{"formula": "La5Tc2O12", "sg": "#12", "xc": "r²SCAN shifted to the HSE06 gap", "589 nm refractive index for polarization 8° off the c-axis": 2.30, "589 nm refractive index along an indicatrix axis inclined at 4° to b": 2.65, "refractive index n for 589 nm light polarised nearly normal to the b–c plane": 2.74}
{"formula": "K3NaZn2Sn2", "sg": "#6", "xc": "r²SCAN shifted to the HSE06 gap", "refractive index at 589 nm for light polarized at 23° to a": 3.59, "RI at 589 nm (along b)": 4.60, "589 nm refractive index for polarization 38° off the c-axis": 5.08}